Computed values

PET-MAD, on structures that it relaxed and DFT didn't run on C40 Ge₂Ta, (112̄1)-oriented surface (remark: on (11−21), with the saddle 0.40 eV below the gas) finished: activation energy for dissociative chemisorption of H₂(g) (ML potential energies and geometries) = 0.00 eV
PET-MAD, on structures that it relaxed and DFT didn't run on Fe₃Ir₅ (Cmmm, orthorhombic), (221)-oriented surface (remark: on (221), with the saddle 0.62 eV below the gas) finished: activation energy for dissociative chemisorption of H₂(g) (ML potential energies and geometries) = 0.00 eV